{"formula": "LiMgGa", "sg": "P3m1", "xc": "r2SCAN meta-GGA", "cell volume per atom [Å³/atom]": 17.5}
{"formula": "Sr₄Re₇O₂₈Br", "sg": "P2", "case": "spin-restricted", "xc": "r2SCAN meta-GGA", "enthalpy of formation [eV per atom]": -2.19}